Computed values

[PBEsol on HSE06 geometries] alpha-gallium nitride, B_Ga–Be_Ga complex, charge 0, spin 1/2, about Cs symmetry, nucleus: Ga with 4 N at 1.94 to 2.00 Å, 2.81 Å from the atom with the most spin: quadrupole coupling eQVzz/h of ⁶⁹Ga = -7.61 MHz, net spin on the atom (in its Voronoi cell) = -0.001 electrons